First-principles data

## Li2TaNbO6 [R3]
DFT (PBE) results
energy of mixing from LiTaO3 and LiNbO3 in the R3c structure: 2.257 meV/atom